First-principles data

Crystal, System, Method, Remark, Result
free-standing rutile (P42/mnm) TiO2(110) slab with 6 cation layers, "2×1, bare, 2 Ga for Ti and 1 O vacancy per cell (38 Å²), dopants in the cation layer just beneath the outermost one", one-shot HSE06 on r2SCAN+rVV10 orbitals and geometries, not checked against measurements, solution energy (taking up β-Ga2O3 and giving off rutile TiO2) 0.918 eV per Ga
"substrate-free ZrO2 film 6 cation layers thick, cut parallel to the (-111) plane of the monoclinic P21/c crystal", "Ga-doped in the first subsurface cation layer, 2 Ga on Zr sites and 1 oxygen vacancy per 44 Å², unpassivated", one-shot HSE06 on r2SCAN+rVV10 orbitals and geometries, not checked against measurements, solution energy (taking up β-Ga2O3 and giving off monoclinic ZrO2) 1.013 eV per Ga
a free-standing (0001) film of 7 cation layers cut from wurtzite (P63mc) AlN, "2×2 cell, with 3 × (OH⁻ added on the positive face and H⁺ added on the negative face), doped with 1 Ga for Al per 33 Å² cell, dopants in the outermost cation layer at the polarization's positive face", r2SCAN on r2SCAN+rVV10 geometries, not checked against measurements, solution energy (taking up wurtzite GaN and giving off wurtzite AlN) 0.062 eV per Ga
vacuum-separated Hf0.5Zr0.5O2 (100) slab containing 6 cation planes and constructed from the non-centrosymmetric orthorhombic structure (space group Pca2_1), "c-axis polar, Hf and Zr planes alternating, (1×2) cell, no adsorbates, 2 Ga substituted for Hf and 1 O vacancy in each 51 Å² cell, dopants in the first cation layer at the face of lower vacuum level before doping", PBEsol on r2SCAN+rVV10 geometries, not checked against measurements; the doped film is only metastable, solution energy (taking up β-Ga2O3 and giving off monoclinic HfO2) -0.287 eV per Ga; change on doping in the vacuum-level step (face with the higher vacuum level before doping minus face with the lower vacuum level before doping) -0.23 eV